DFT results

- clean Si(001)-(2×1) with rebonded SB steps, reaction AsH2C(CH3)3(g) → AsHC(CH3)3* + H* (dissociative adsorption) at two neighbouring rebonded atoms at a step's foot (bare Si and bare Si), 4.73 nm² supercell: HSE06-D3(BJ)//r2SCAN+rVV10 (remark: not checked against measurements; other bonds change too; the steps were kept buckled, though a level form with spins is lower in some methods) ΔE_ads before reaction (negative if bound) -1.93 eV
- hydroxylated monoclinic-phase HfO2 (-111), OH site density 2.3 per nm² terminal plus 2.3 per nm² bridging, reaction Mo(CO)6 → Mo(CO)5* + CO (neutral ligand's displacement), 1.31 nm² supercell: RPBE//r2SCAN+rVV10 (remark: not checked against measurements; a more strongly bound state lies off this path) ΔE_ads before reaction (negative if bound) 0.49 eV
- hydrogen-passivated (2×1) reconstruction of the silicon (001) surface, outside the reaction site, reaction B2H6(g) → BH3* + BH3(g) (dissociative adsorption; one BH3 stays on the Si atom) at the two atoms of one dimer (bare Si and bare Ge), 2.36 nm² supercell: RPBE//r2SCAN+rVV10 (remark: not checked against measurements) ΔE_ads before reaction (negative if bound) 0.15 eV, reaction energy after desorption of the gaseous product, relative to the separated reactants 1.09 eV, best-site reaction energy including product desorption, from separated reactants to separated products (best of the sites found) 0.52 eV
- clean silicon (001) 2×1 surface with one carbon atom in the nearest like top-layer site not bonded to the site, reaction GeH4(g) → GeH3* + H* (dissociative adsorption) at the two atoms of one dimer (bare Si and bare Si), 2.36 nm² supercell: r2SCAN+rVV10 (remark: not checked against measurements) ΔE_ads before reaction (negative if bound) -0.43 eV, overall reaction energy, from the separated reactants to the product -2.44 eV
- amorphous SiO2 with 4.1×10¹⁴ OH/cm², reaction O-H* + SiMe3(NMe2) → O-SiMe2(NMe2)* + CH4 (first ligand exchange), 1.45 nm² supercell: HSE06-D3(BJ)//r2SCAN+rVV10 (remark: not checked against measurements; one patch of a glass that a learned potential made) ΔE_ads before reaction (negative if bound) -1.11 eV, reaction energy after desorption of the gaseous product, relative to the separated reactants -1.89 eV, best-site reaction energy including product desorption, from separated reactants to separated products (best of the sites found) -2.16 eV, E(adsorbed products) − E(separated reactants), before desorption -2.11 eV, desorption energy E_des (gaseous product) 0.22 eV
- (2×1)-reconstructed Ge(100) surface with each dimer atom capped by a single Br, etch step (*Ge)2GeBr2 + HF(g) → (*Ge)GeBr2F + *GeH (HF breaking the Ge-Ge back bond; once the site has reacted with 1 Br2), cell area 1.28 nm²: r2SCAN+rVV10 (remark: not checked against measurements; includes the strain of a crowded layer) energy of adsorption before reaction (negative = favourable) -0.28 eV, energy change on forming the product from the separated reactants at the most favourable site identified 0.43 eV
- β-Si3N4(0001) with 6.0 NH2 and 6.0 NH per nm², etch step (*N)2(*NH)SnF + HF(g) → (*N)2SnF2···*NH2 (HF adding across the Sn-N back bond (to *NH); Sn in place of the reacting Si atom), 1.50 nm² cell: RPBE//r2SCAN+rVV10 (remark: not checked against measurements) energy of adsorption before reaction (negative = favourable) -0.45 eV, energy of the product state with respect to the non-interacting reactants -0.61 eV